{"formula": "reduced-density amorphous InGaZnO₄ (ρ = 4.75 g cm⁻³)", "case": "O atom (of a hydroxyl; neighbours Zn at 2.02 Å (which has 4 O), Zn at 2.12 Å (4 O), In at 2.15 Å (5 O); H at 0.978 Å; 0.98 Å from the defect) at interstitial H (charge +1; as a hydroxyl; nearest metals Zn at 2.3 Å, Zn at 2.4 Å, In at 2.6 Å, Zn at 2.7 Å and Ga at 2.9 Å), 1 eV broadening, energy scale calibrated to ZnO's measured peak", "xc": "r2SCAN with half a core hole", "remark": "not checked against measurements; a learned potential made the glass", "O K-edge σ_abs at peak 1 of 3 [Mb]": 1.08, "O K-edge XAS peak cross-section (peak 2 of 3) [Mb]": 1.27, "absolute height of the 3rd of 3 oxygen K-edge absorption peaks [Mb]": 0.61}